INiO6Rb (P312) / r2SCAN+rVV10 / net magnetic moment μ: 0.00 μB per atom
Co2PtO6 (P-31m) / r2SCAN / ρ: 6.86 g/cm³ / energy above the convex hull of competing phases: 94 meV atom⁻¹ / E_coh: 4.43 eV atom⁻¹
Cl3Cs2Rb (Immm) / DD-r2SCANH with spin-orbit coupling / DD-r2SCANH minimum direct gap minus fundamental gap: 0.05 eV
CuF6Fe (R-3) / r2SCAN / calculated minimum direct band gap: 1.20 eV